Calculated properties

At the r2SCAN+rVV10 level, In_4/m-HfO2(-111) with 2.3 terminal OH/nm² and 2.3 bridging OH/nm² (adsorbed without reacting with the surface) (remark: this method missed its lab check) shows an energy of the heaped or upright form relative to the flat-lying form of -0.02 eV.